gallium arsenide (GaAs) [F-43m, No. 216], (001)[100] shear loading, all other σij = 0 by DFT (r2SCAN) → distance between the Ga-As neighbours that the load stretches most (at 17.5% shear strain) 2.547 Å, distance between the Ga-As neighbours that the load stretches most (at 21% shear strain) 2.567 Å, distance between the Ga-As neighbours that the load stretches most (at 24.5% shear strain) 2.583 Å, distance between the Ga-As neighbours that the load stretches most (at 28% shear strain) 2.596 Å, distance between the Ga-As neighbours that the load stretches most (at 29.9% shear strain) 2.602 Å, distance between the Ga-As neighbours that the load stretches most (at 31.5% shear strain) 2.605 Å